DFT results

ordered In<sub>0.2</sub>Ga<sub>0.8</sub>P (R3m), (11-20) surface, 7.8 Å film by DFT-PBEsol → surface formation energy 0.78 J/m²
zinc oxide (I4/m), (110) surface, 11.6 Å film by DFT (LDA) (remark: doubtful: it includes the strain energy of another functional's geometry) → surface formation energy 0.61 J/m²